Computed values

| formula | space group | case | expt. | functional | remark | result |
|---|---|---|---|---|---|---|
| strontium thioaluminate | No. 97 | - | - | DFT-LDA | doubtful | electron band mass 0.44 mₑ |
| HgNiYSi₂ | No. 119 | - | - | optB86b-vdW | - | formation energy from the elements -0.41 eV atom⁻¹ |
| hafnium trisulfide | No. 11 | applied [100]–[010] shear of +1.8% | - | rVV10 | - | lowest zone-centre optic mode frequency (negative when imaginary) 68.16 cm⁻¹ |
| RuNiSi2 | Cm | - | - | MACE-MPA-0 (machine-learned potential) | - | B0 195 GPa |
| PTO | No. 62 | fixed CaTiO₃ cell | - | DFT (PBEsol) | - | average distance from each atom to its closest neighbor 2.029 Å; average of the 8 shortest interatomic distances from the Pb site 2.643 Å |
| NbY₃O₇ | No. 63 | - | - | r2SCAN+D3(BJ)-ATM | - | lowest zone-centre optic mode frequency (negative when imaginary) -91.16 cm⁻¹; orientationally averaged electronic relative permittivity εr,∞ 4.526; directionally averaged long-wavelength refractive index 2.127 |
| BiY₃O₂S₄ | No. 8 | - | - | r2SCAN meta-GGA | doubtful: the cell and its end members may not have kept one structure | mixing enthalpy with respect to Ibam Bi₂OS₂ and Ibam Y₂OS₂ 9.640 meV atom⁻¹ |
| NiWSe4 | P2/c | - | - | BEEF-vdW | - | electronic density of states near the Fermi level (within about 0.4 eV) 0.697 states/eV per atom |
| molybdenum diboride | No. 194 | - | MoB2 (hexagonal, P6/mmm): formation enthalpy = -96.3 kJ/mol (298 K) | DFT-LDA | - | formation energy from the elements -0.49 eV atom⁻¹ |
| Pt₂PdFe | No. 123 | uniaxial strain ε = -0.75% along [110] | - | LDA+SOC | - | net magnetization 1.01 μB/atom |
| ZrNb5 | Cmmm | - | - | r2SCAN meta-GGA | doubtful | total EPC strength λ 1.992; mean free path of electrons at 300 K 1.183 nm |
| LaYO4 | P1 | +1.5% biaxial strain in the (010) plane | - | r2SCAN meta-GGA | - | lattice parameter a 5.651 Å; unit-cell parameter b 5.530 Å; unit cell dimension c 5.915 Å; crystallographic density Dx 5.595 g/cm3; average distance from each atom to its closest neighbor 2.007 Å; shortest Y–X distance (X in the first shell) 2.210 Å |
| Ag2Cu | I4/mmm | - | - | DFT (PBEsol) | - | electronic density of states near the Fermi level (within about 0.2 eV) 0.278 states/eV per atom; mean Fermi velocity ⟨vF⟩ 10.59 10⁵ m/s; direction-averaged Drude plasma frequency 8.609 eV; ab-plane unscreened plasma frequency 8.597 eV; intraband plasma frequency ωp (E ∥ c) 8.631 eV; orientation-averaged ρλ product 8.338 10⁻¹⁶ Ω m² |
| SnAg₂GeBr₆ | No. 146 | - | - | PET-MAD-S 1.6+D3(BJ) (machine-learned potential) | - | lowest zone-centre optic mode frequency (negative when imaginary) 21.23 cm⁻¹ |
| AgMn2InTe4 | I-42m | +1.5% biaxial strain in the (001) plane, other dimensions held | - | MACE-MPA-0+D3(BJ) (machine-learned potential) | without LO-TO splitting | top zone-centre optical mode 174 cm⁻¹ |
| Pb₂SeTe | No. 25 | uniaxial strain ε = +0.8% along [010] | - | DFT-LDA | without LO-TO splitting | top zone-centre optical mode 94 cm⁻¹ |
| rhombohedral perovskite LAO | - | - | band gap = 5.6 eV (perovskite) | HSE06 hybrid DFT | - | theoretical VBM–CBM gap 5.31 eV |
| SnSi₂CGe₂ | No. 156 | - | - | r2SCAN meta-GGA | - | lattice parameter a 3.799 Å; unit cell dimension c 9.341 Å; crystallographic density Dx 4.723 g/cm3; average distance from each atom to its closest neighbor 2.191 Å; Sn–neighbour distance averaged over the 3 closest atoms 2.303 Å |
| Ta2Ir | I4/mcm | - | - | r2SCAN meta-GGA | - | electronic density of states near the Fermi level (within about 0.2 eV) 0.820 states/eV per atom; direction-averaged Drude plasma frequency 3.328 eV; ab-plane unscreened plasma frequency 3.235 eV; intraband plasma frequency ωp (E ∥ c) 3.508 eV; orientation-averaged ρλ product 13.64 10⁻¹⁶ Ω m²; basal-plane ρλ 14.34 10⁻¹⁶ Ω m² |
| HgZnSn2Sb4 | I-4 | - | - | DFT (PBEsol) | without LO-TO splitting | top zone-centre optical mode 188 cm⁻¹ |
| Mg2Si2Bi3Sb | C2 | - | - | SevenNet-l3i5 (machine-learned potential) | - | V/N 33.8 Å³ per atom |
| MgAgAuY | No. 216 | - | - | HSE06 hybrid DFT | - | formation energy from the elements -0.56 eV atom⁻¹ |
| marcasite FeS2 | Pnnm | +0.75% biaxial strain in the (001) plane | - | HSEsol | - | theoretical direct gap Eg,dir 2.976 eV |
| hafnia | No. 137 | biaxially strained by -3.6% in the (001) plane | unstrained HfO2 (monoclinic, P21/c): band gap = 5.8 eV | Hartree-Fock | - | theoretical VBM–CBM gap 15.04 eV |
| gallium vanadate | No. 216 | - | - | TM | - | V/N 22.7 Å³ per atom |
| Mg₄Si₃GeN₈ | No. 1 | - | - | DFT (PBEsol) | - | lowest zone-centre optic mode frequency (negative when imaginary) 188.0 cm⁻¹; orientationally averaged electronic relative permittivity εr,∞ 4.567; directionally averaged long-wavelength refractive index 2.137 |
| CsTe | No. 55 | - | - | DFT-LDA | - | V/N 39.9 Å³ per atom |
| K2NiF4-type rubidium tetrafluorozincate | No. 139 | - | - | r2SCAN meta-GGA | - | formation energy from the elements -2.86 eV atom⁻¹ |
| CaWO3 | R-3c | - | - | DFT (PBEsol) | - | B0 196 GPa |
| Ba₂GeSe₄ | No. 40 | -2.4% biaxial strain in (001), no Poisson relaxation | - | r2SCAN meta-GGA | - | theoretical direct gap Eg,dir 2.277 eV |
| Sb₄S₅Te | No. 12 | - | - | DFT (PBEsol) | - | electronic density of states near the Fermi level (within about 0.2 eV) 0.058 states/eV per atom; Hill shear modulus 9.95 GPa; E_Hill 25.16 GPa; VRH Poisson's ratio 0.264; polycrystalline longitudinal sound velocity 2.821 km/s; isotropic aggregate VS 1.597 km/s |
| strontium orthogermanate | No. 40 | -3% biaxial strain in (010), no Poisson relaxation | - | DFT (PBEsol) | without LO-TO splitting | top zone-centre optical mode 754 cm⁻¹ |